Calculated properties

Al₂Zn₄Sc₃(001) surface (space group C2/m, #12), 21.8 Å film | N12 | average DOS within approximately ±0.2 eV of the Fermi level 0.651 states/eV per atom
NbLaBa₂O₆ (space group C2/m, #12), tin substituting for niobium, 16.7% Sn | r2SCAN+D3(BJ) | total spin moment per cell 1 μ_B | largest single-site spin moment (m_max) 0.082 μ_B
HfTi2N3 (space group P4/nmm), neutral Hf vacancy, 48-atom cell, from the pure elements | r2SCAN meta-GGA | energy of formation 2.24 eV
GaCsSe₂(100) surface (space group C2/c, #15), 10.5 Å film | HISS | VBM depth below vacuum 5.71 eV
PtY₂Te, slab cut parallel to the (11-20) plane, about 10 Å thick (on the ordered crystal's own axes), with Ir for the outermost Pt | r2SCAN meta-GGA | work function 3.52 eV
Ag3AsS4 (space group I-42m) | HSE06 hybrid DFT | computed lowest direct band-gap energy E_dir 1.630 eV
ZnHg₂MgTe₄ (space group R3m, #160) | DFT (PBEsol) (remark: without LO-TO splitting) | highest Γ-point phonon frequency 258 cm-1
BaIr2Sn2 (space group Fddd), (010) surface, 5.8 Å film | r2SCAN+D3(BJ) | average DOS within approximately ±0.2 eV of the Fermi level 0.609 states/eV per atom
GaZn₂Ru₄Ge (space group P4/mmm, #123), neutral missing zinc atom (site 1 of 2), 32-atom cell, from the pure elements | DFT (PBEsol) | energy of formation 2.06 eV
V₄MgO₁₀ (space group P-1, #2), tungsten substituting for vanadium (4-fold site), 1 in 8 | vdW-DF-cx | total spin moment per cell 5 μ_B | largest single-site spin moment (m_max) 1.290 μ_B
NiYLa₂ (space group P4mm, #99), platinum substituting for nickel, 1 in 8 | DFT (PBEsol) | average DOS within approximately ±0.4 eV of the Fermi level 1.246 states/eV per atom
wolframite TaInO₄(001) surface, 7.8 Å film | DFT (PBEsol) | computed lowest direct band-gap energy E_dir 2.652 eV
Sn₂NiCu₃Ag₂ (space group Pm, #6), neutral silver on the copper site (site 3 of 3), 32-atom cell | DFT-LDA | average DOS within approximately ±0.4 eV of the Fermi level 0.367 states/eV per atom
Cu₃Pd(0001) surface (space group P6₃/mmc, #194), 8.4 Å film | DFT (PBEsol) | γ_surf 1.65 J/m^2
Zn₂Au₂Pd (space group R-3m, #166), neutral missing palladium atom, 35-atom cell | DFT (PBEsol) | average DOS within approximately ±0.4 eV of the Fermi level 0.257 states/eV per atom
α-PbO2-type GeO2 (space group Pbcn), Se substituting for O, 1 in 16 | r2SCAN meta-GGA | a 4.445 Å | b lattice parameter 5.500 Å | c 4.863 Å | average nearest-neighbor distance at the 3-coordinate dopant site 2.243 Å | relative change in mean atomic volume 8.535 %